When the second transition state in the aqueous cleavage of the Si-O bond of Si(NHSiH3)2(OH)-OSiH3 (a cluster model of silicon oxynitride) by H3PO4 (3 further explicit waters, etchant at 1 mol/L, associative path; at this point: H transfer) is calculated with ωB97M-V/SMD//B3LYP-D4, the WBI of the Si–O bond to the leaving group is 0.69, the IAO net charge q(Si) of the central atom is 1.80 e and the charge of the departing O atom in the intrinsic atomic orbital basis is -1.01 e. When wurtzite GaN doped with 4.17% Sb on the cation sites (fully relaxed, single Ga46Sb2N48 SQS, single domain) is calculated with DFT-LDA (remark: not checked against measurements), the piezoelectric coefficient e31 is -0.38 C m⁻², the piezoelectric coefficient e15 is -0.27 C m⁻² and the thin-film piezoelectric stress constant e31,f (clamped) is -0.45 C m⁻². When the reaction C4H10N* + H2O → BuNH2 + OH* at a full inhibitor layer of butylamine (bound by BuNH2 + OH* → C4H10N* + H2O; 4.2 per nm²) on amorphous HfO2 with 6.7 OH per nm² (1.19 nm² cell) is calculated with r2SCAN+rVV10 (remark: an unconfirmed saddle; one patch of a glass that a learned potential made), the d_TS(H–N) of the bond formed in the reaction is 1.61 Å, the d_TS(O–Hf) of the bond formed in the reaction is 2.37 Å, the d_TS(O–H) of the bond cleaved in the reaction is 1.02 Å, the shorter of the two scissile nitrogen–hafnium bond distances at the transition state is 2.26 Å, the nitrogen–hafnium distance in the transition state for the longer of the two such bonds broken in the reaction is 2.65 Å and the lower bound on the imaginary frequency along the reaction coordinate at the transition state is 46 cm⁻¹. When polar orthorhombic (Pca21) HfO2 with Al on 6.25% of the cation sites and compensating vacancies on 1.56% of the O sites ((111) film at -1% biaxial strain, one quasi-random Hf30Al2O63 cell, uniform polarization reversal with the polar and spacer layers swapping roles) is calculated with r2SCAN+rVV10 (remark: this method missed its lab check; another path to the same state is lower; real films switch at far lower fields), the E_c,int from the path's maximum slope, forward direction is 10.1 MV/cm and the ideal coercive field from the steepest point of the switching energy profile, backward is 8.6 MV/cm. We ran harmonic transition-state theory on r2SCAN+rVV10//rev-vdW-DF2 on CH2C(CH)C(CH2)O* → CH2C(C)C(CH2)O* + H* on Ru(10-11) (remark: the same calculation in rev-vdW-DF2 missed its lab check on barriers) and found that its log10(k_1/s⁻¹), forward step, T = 200 °C is 9.2, its log10(k_1/s⁻¹), forward step, T = 300 °C is 10.0, its log10(k_1/s⁻¹), forward step, T = 400 °C is 10.6 and its log10 of the backward rate constant in site⁻¹ s⁻¹ at 300 °C and unit coverages is 4.3. We ran ωB97M-V//ωB97X-D3(BJ) on gaseous TaMe4 (name: tetramethyltantalum) (remark: not checked against measurements; a structure keeps a stray imaginary mode) and found that its vertical IE is 6.12 eV, its adiabatic ionization potential is 5.71 eV, its electron affinity at the fixed neutral geometry is 0.01 eV and its adiabatic electron affinity (AEA) is 0.19 eV. We ran transition-state theory on r2SCAN+rVV10 on the reaction Hf(NMe2)4 → HfC8H24N4* (in which the surface's N-Si bond parts; Hf(NMe2)4 = tetrakis(dimethylamido)hafnium) on amorphous Si3N4 with 4.3 NH2 and 4.3 NH per 100 Å² of surface (supercell area 1.16 nm², p_gas = 10 Pa) (remark: this method missed its lab check on sticking probabilities; its edge-sharing tetrahedra may be unusually reactive; one patch of a glass that a learned potential made; other bonds change too; the adsorbed molecule has a nearly broken bond; the slab has a lower form; with estimated vibrations) and found that its log10 of the net rate per site in s⁻¹ at 150 °C, ignoring competing reactions is -8.4, its log10 of the net rate per site in s⁻¹ at 250 °C, ignoring competing reactions is -8.1, its log10 of the net rate per site in s⁻¹ at 350 °C, ignoring competing reactions is -7.8 and its log10 of the net rate per site in s⁻¹ at 450 °C, ignoring competing reactions is -7.7. We ran r2SCAN+rVV10 on the reaction O-H* + ZrCl4 → O-ZrCl3* + HCl (first ligand exchange) on Si(100)-(2×1), with one OH and one H on each dimer, and every OH on the same side of the row (1.18 nm² cell) and found that its TS bond length of the new H-Cl bond is 1.35 Å, its TS bond length of the new Zr-O bond is 2.06 Å, its TS bond length of the scissile O-H bond is 1.62 Å and its TS bond length of the scissile Zr-Cl bond is 2.78 Å. We ran rev-vdW-DF2 on the reaction IrF6* + Al* → IrF5* + AlF* on Ir(111) (remark: the barrier may be too low, as DFT didn't follow the whole path) and found that its length of the breaking Ir-F bond in the transition state is 2.57 Å, its F–Al distance in the transition state, forming bond is 3.43 Å, its abs(ν_imag) at the TS, rigid slab is 117 cm⁻¹, its net atomic Bader charges summed over the adsorbate in the transition state is -0.06 e and its ZPE difference between transition state and initial state is -0.02 eV. When the reaction Mo(CH3NCH2)(N(CH3)2)* → Mo(N(CH3)2)* + CH3NCH2* on Si-terminated Mo3Si(110) is calculated with harmonic transition-state theory on r2SCAN+rVV10//rev-vdW-DF2 (remark: the same calculation in rev-vdW-DF2 missed its lab check on barriers), the log10(k_1/s⁻¹), forward step, T = 200 °C is 1.5, the log10(k_1/s⁻¹), forward step, T = 300 °C is 3.7, the log10(k_1/s⁻¹), forward step, T = 400 °C is 5.3 and the log10 of the backward rate constant in site⁻¹ s⁻¹ at 300 °C and unit coverages is 9.0. We ran r2SCAN+rVV10 on the etch step (*O)SiCl3 + HCl(g) + H2O(g) → *OH + H2O(g) + SiCl4(g) (HCl breaking the last Si-O back bond, with H2O as the proton's relay; once the site has reacted with 2 HCl) on amorphous SiO2 with 4.1 OH per nm² (at the Si that starts bonded to O at 1.61, Cl at 2.01, Cl at 2.03 and Cl at 2.04 Å, whose 1.61 Å bond breaks, 1.45 nm² cell) (remark: this method missed its lab check on barriers; one patch of a glass that a learned potential made; one site of one small amorphous model; the surface is metastable, as it has a lower form) and found that its barrier height relative to the separated reactants is 0.10 eV and its transition-state energy relative to the adsorbed products is 0.52 eV. We ran ωB97X-D3(BJ) on the transition state of the gas-phase ligand exchange Ir(acac)(CO)2 + Si2H6 → IrH(CO)2 + CH3C(O)CHC(CH3)OSiH2SiH3 (singlet path, step 1 of 2; acac: acetylacetonate) and found that its absolute frequency of the imaginary mode is 198 cm⁻¹, its Ir–Si distance for the extra bond between the two reactants is 2.69 Å, its bond order (Mayer) of the additional Ir···Si bonding interaction between the reactants is 0.30 and its Hirshfeld fragment charge (first reactant) is 0.03 e. When simple cubic antimony (geometry optimized at the r²SCAN level) is calculated with PBEsol + Boltzmann transport with a constant relaxation time (remark: the same calculation in r2SCAN missed its lab check on Hall coefficients for a constant mean free path; without dispersion, so weakly bound layers or chains may lie too far apart; the lattice has imaginary phonons at 295 K in one or more functionals), the ordinary R_H at 295 K (low-field limit, negative if electron-like) is 0.172 ×10⁻¹⁰ m³/C. When a Zn atom (bonded to 4 O; 2.30 Å from the defect) at interstitial H (charge +1; as a hydroxyl; nearest metals Zn at 2.3 Å, In at 2.5 Å, Zn at 2.6 Å, In at 2.7 Å and Zn at 3.2 Å) in amorphous indium gallium zinc oxide with an atomic ratio of In:Ga:Zn = 1:1:2 is calculated with r²SCAN (remark: not checked against measurements; a learned potential made the glass; without the cell's charged background, about 0.2 eV higher per unit of positive charge; with the core hole its sign may differ), the initial-state ΔBE(Zn 1s) vs. the Zn mean in the defect-free film is -0.28 eV and the initial-state Zn 1s core-level binding energy shift relative to the same atom in the defect-free structure is 0.12 eV. We ran detailed balance with unit sticking on optB88-vdW//rev-vdW-DF2 on H2O adsorbed on Rh(211) (remark: the same calculation in rev-vdW-DF2 missed its lab check on binding energies) and found that its lg(k_des/s⁻¹) at T = 200 °C is 8.3, its lg(k_des/s⁻¹) at T = 300 °C is 9.3 and its lg(k_des/s⁻¹) at T = 400 °C is 10.0. When one H2O molecule in a-SiO_x with x = 1.75 (simulation cell: Si40O70) (diffusion bottleneck of a single cell, in an Si11O9 ring, centered 2.03 Å from the closest atom of the guest-free glass, closest contact d(H–O) = 1.68 Å) is calculated with rev-vdW-DF2 on r2SCAN+rVV10 geometries (remark: not checked against measurements; the glass is a bond-switching model), the activation energy for permeation, from the gas phase to the top of the easiest path through the glass is 0.43 eV and the activation energy for diffusion, from the most stable site to the top of the easiest path through the glass is 0.86 eV. We ran r²SCAN on F_O in a-InGaZnO4 (cooling rate 270 K/ps) (site: O, original neighbors: Zn 1.89 Å, Zn 1.95 Å, Zn 2.10 Å, In 2.17 Å, Fermi level: CBM, reference states: ½F2 and ½O2) (remark: a learned potential made the glass; not checked against measurements; one site in one model) and found that its defect formation energy E^f[X^q] for q = +1 is -0.72 eV. We ran r2SCAN ΔSCF on r2SCAN+rVV10 geometries on a surface Ru atom (bonded to 6 Al and 4 Ru, and to Si and Cl of the adsorbate; 0.2 Å above the adsorbate-free surface's top heavy atom; one of 2 alike) beside reacted SiMe2Cl2 (split into C2H6Si (on Ru) and 2 × Cl (on Al and Ru)) on clean (110)-oriented RuAl surface (coverage 1.00 × 10¹⁴ cm⁻²) (remark: its lab check passed, but had no case like this; other products may be lower) and found that its binding energy offset of the ruthenium 3d5/2 photoemission peak from the substrate's own peak is 0.28 eV, its Ru 3d5/2 XPS shift due to initial-state effects, measured from the substrate's own peak is 0.28 eV and its ΔBE_final(Ru 3d5/2) vs. substrate peak is 0.00 eV. We ran RPBE//r2SCAN+rVV10 on the reaction OH* + aniline → NHPh* + H2O (surface group's replacement) on hexagonal wurtzite ZnO(0001) surface hydroxylated with 5.6 bridge-bonded OH per nm² (1.08 nm² simulation cell) (remark: not checked against measurements; the polar slab has an unscreened field; the product isn't quite the equation's) and found that its energy of reaction between isolated reactants and isolated products is 0.89 eV, its energy of the adsorbed products relative to the separated reactants, before desorption is -0.07 eV and its desorption energy of the gas-phase product is 0.96 eV. We ran B3LYP-D4/C-PCM on the Si-O scission intermediate (SiO2 model cluster: Si(OSiH3)2(OCH3)-OSiH3, etching species: OH⁻, solvent: water) (3 further explicit waters, etchant at 1 mol/L, associative path; at this point: adduct) and found that its Si–O distance to the leaving group is 1.757 Å. When La on Hf's site in a stack of amorphous HfO2 and amorphous SiO2 between TiN(001) electrodes with 1.7 more O per nm² (2.9 Å from the electrode's outer plane at interface 1 (with the amorphous HfO2), at a site bonded to 1 N + 6 O, 8.6×10¹³ per cm²) is calculated with r²SCAN (remark: one site in one model; includes a wider rearrangement of the stack; not checked against measurements), the energy to form the defect with electrons exchanged at the electrode Fermi level and atoms with dhcp lanthanum and hcp hafnium is 0.81 eV. We ran r²SCAN on N on the S site (N_S) in 2H-molybdenum disulfide (2H polytype, at the measured lattice, charge 0, C3v symmetry, local vibrational mode: the 3rd highest of 3, mostly of atoms other than the defect's N, in a phonon gap) and found that its fraction of the mode's kinetic energy on a Mo atom 2.00 Å from the defect's N atom (larger fraction of 2 such atoms) is 0.20, its squared amplitude of the normalised mass-weighted eigenvector on a Mo atom 2.00 Å from the defect N, smaller of 2 such values is 0.20 and its kinetic energy fraction of the mode localized on a Mo neighbor at 2.01 Å from the defect N is 0.18. We ran r2SCAN on r2SCAN+rVV10 geometries on the reaction Si-O + H2O → Si-OH + H-O of one molecule with one Si-O bond in Si2N2O glass (attack on Si bonded to 3 O and 1 N, cleaving one typical 1.61 Å bond to O that bridges 2 Si at 122°) (remark: barely checked against measurements; a learned potential made the glass; probably about 0.2 eV too low, to judge by coupled cluster on molecules; the attacked bond doesn't fully break) and found that its transition-state energy relative to the gas-phase molecule and pristine glass is 2.60 eV and its barrier height from the molecule's lowest-energy configuration adjacent to the bond is 2.55 eV. When a surface O atom (bonded to Zr, and to Zr of the adsorbate; accepting an H bond from O; 0.3 Å above the adsorbate-free surface's top heavy atom) beside the adsorbed product of the step O-H* + Zr(NEtMe)4 → O-Zr(NEtMe)3* + HNEtMe on ZrO2(-111) (monoclinic, hydroxylated, bridging OH at 4.5 nm⁻²) (coverage 0.75 × 10¹⁴ cm⁻²) is calculated with r2SCAN on r2SCAN+rVV10 geometries (remark: the product may have lower forms), the Bader atomic charge q(O) in the electronic ground state is -1.23 e and the O Bader charge (core-hole state, incl. hole charge) is -0.77 e. We ran optB88-vdW//r2SCAN+rVV10 on the reaction Hf(OtBu)4 → Hf(OtBu)3* + OtBu* (Hf(OtBu)4 = tetrakis(tert-butoxo)hafnium) at a full inhibitor layer of acetylacetone (enol) (bound by Hacac → C5H7O2* + ½ H2; 2.7 per nm²) on clean Cu(111) (1.48 nm² periodic slab model) (remark: not checked against measurements; the inhibitors move aside, over an unknown barrier) and found that its E(adsorbed products) − E(separated reactants) is -0.45 eV. We ran HISS on a N2 molecule at an interstitial site in amorphous InGaZnO with an In:Ga:Zn ratio of 10:1:1 (void-adjacent sites (mean), Fermi energy at the CB minimum, w.r.t. N2 gas) (remark: a learned potential made the glass; not checked against measurements; without dispersion) and found that its defect formation energy E^f[X^q] for q = 0 is 1.40 eV. When interstitial fluorine in amorphous indium zinc oxide (In:Zn = 1:3) (site of a threefold-coordinated fluoride anion at charge -1, F–Zn distances of 2.04, 2.09 and 2.26 Å, Fermi energy at the conduction band edge, with respect to ½F2) is calculated with HSE06 (relaxed in HSE06) (remark: a learned potential made the glass; not checked against measurements; one site in one model), the defect formation energy E^f[X^q] for q = -1 is -3.03 eV. We ran scalar-relativistic r2SCAN on an isolated system of one neutral chromium atom and one neutral palladium atom (lowest-energy electronic state found) and found that its energy of the next electron configuration found above the lowest at 0.7 Å separation is 0.98 eV, its energy of the next electron configuration found above the lowest at 0.8 Å separation is 0.98 eV, its energy of the next electron configuration found above the lowest at 0.9 Å separation is 0.88 eV, its energy of the next electron configuration found above the lowest at 1 Å separation is 0.41 eV, its energy of the next electron configuration found above the lowest at 1.1 Å separation is 0.08 eV and its energy of the next electron configuration found above the lowest at 1.2 Å separation is 0.15 eV. When a perovskite (SrTiO3)_8 cell with 1 O missing and Sr occupying 1 of the Ti positions (lowest-energy configuration found, zero stress, space group P1, pseudocubic axes a ≤ b ≤ c, single-domain response at 0 K and constant strain) is calculated with GGA-PBEsol (remark: the same calculation in r2SCAN+rVV10 missed its lab check; the cell is polar, so this may be a frozen ferroelectric's response; omits the quantum motion that keeps real SrTiO3 non-polar), the smallest principal value of the zero-frequency dielectric tensor is 33.1, the median eigenvalue of the static permittivity tensor ε_s is 45.9 and the max. principal static k-value is 56.2. When the band of the O-H stretch of hydrogen-bonded OH bonded to two Al (the higher in wavenumber of 2 such; 2 modes per cell) at the reacting site after the step O-H* + O-MoF5* → (O)2MoF4* + HF (earlier: MoF6 binds at O-H and loses F as HF) on hydroxylated α-Al2O3(0001) surface with 15.3 bridging OH groups per nm² (slab model with a cell area of 1.4 nm²) is calculated with r2SCAN+rVV10 (remark: such values missed their lab check in r2SCAN+rVV10; the product may have lower forms), the harmonic wavenumber of the lowest mode in the band is 3646 cm⁻¹ and the highest harmonic frequency in the band is 3664 cm⁻¹. When a C atom (in C4H12HfN2; bonded to 3 H and N; one of 4 alike) of the adsorbed product of the step O-H* + O-Hf(NMe2)3* → (O)2Hf(NMe2)2* + HNMe2 (earlier: Hf(NMe2)4 binds at O-H and loses NMe2 as HNMe2) on hydroxylated hexagonal La2O3(0001) with a surface OH concentration of 10.0 × 10¹⁴ cm⁻² (coverage 0.83 × 10¹⁴ cm⁻²) is calculated with r2SCAN ΔSCF on r2SCAN+rVV10 geometries (remark: not checked against measurements; one of several forms of this termination; the surface is metastable, as it has a lower form; the product may have lower forms), the initial-state C 1s CLS vs C bonded to 3 H and N in Hf(NMe2)4(g) is -0.93 eV. We ran ωB97M-V//PBE0-D3(BJ) on the gas-phase reaction AlMeF2 → AlMeF + F (remark: not checked against measurements) and found that its enthalpy of bond dissociation at 298 K is 662.8 kJ mol⁻¹, its Gibbs free energy of reaction at 298 K and 1 bar is 619 kJ mol⁻¹, its Gibbs free energy of reaction at 500 K and 1 bar is 589 kJ mol⁻¹ and its Gibbs free energy of reaction at 700 K and 1 bar is 559 kJ mol⁻¹.